| Formula | Space group | System | Theory | Remark | Result | experimental value |
|---|---|---|---|---|---|---|
| monoclinic HfO2 | - | - | HSE06 | - | calculated band gap 5.58 eV | band gap 6.0 eV (monoclinic, approximate) |
| tetragonal vanadium niobium oxide VNbO4(100) | P-421m, tetragonal | 7.0 Å thick film | LDA | - | work function 5.46 eV | - |
| monoclinic tantalum manganese silicide TaMnSi4(100) | C2/m, monoclinic | 7.8 Å thick film | PBE | - | surface energy 1.49 J/m2 | - |
| TaW2N3 | R32 | Bi substituting for Ta, under +2% of biaxial strain in the (0001) plane, 1 in 4 | r2SCAN | doubtful: it includes the strain energy of another functional's geometry | substitution energy 6.36 eV | - |